DFT results

Task: estimate the r2SCAN+rVV10 result for PdSe (space group R-3m).
Answer: formation energy per atom -0.24 eV atom⁻¹

Q: What does r²SCAN give for CEu2F2N2 (space group P-3m1)?
A: The formation energy per atom is -2.29 eV atom⁻¹.

Task: estimate the r2SCAN+rVV10 result for Br3LiSr (space group Pnma).
Answer: formation energy per atom -2.15 eV atom⁻¹

Task: estimate the r2SCAN+rVV10 result for Li4S4Ti (space group I222).
Answer: formation energy per atom -1.49 eV atom⁻¹

Q: What does r²SCAN give for CuO4Sr2 (space group I4/mmm)?
A: The formation energy per atom is -2.02 eV atom⁻¹.

Q: What does HSE06 give for K7LiSc8Cl16F16 (space group Fmm2)?
A: The formation energy per atom is -3.08 eV atom⁻¹.

Q: What does r²SCAN give for C2CdMg2Ti3 (space group P3m1)?
A: The formation energy per atom is -0.59 eV atom⁻¹.

Q: What does HSE06+D3 give for CuScSe2 (space group P3m1)?
A: The formation energy per atom is -1.32 eV atom⁻¹.

Q: What does r²SCAN give for Ge2LaRh2 (space group I4/mmm)?
A: The formation energy per atom is -0.97 eV atom⁻¹.

Q: What does r²SCAN give for Mg2Ni2Zr (space group I4/mmm)?
A: The formation energy per atom is -0.23 eV atom⁻¹.

Q: What does r2SCAN+rVV10 give for AlO4Sb (space group P2/c)?
A: The formation energy per atom is -2.38 eV atom⁻¹.

Q: What does LDA give for SrYPd2 (space group P4/mmm)?
A: The formation energy per atom is -0.75 eV atom⁻¹.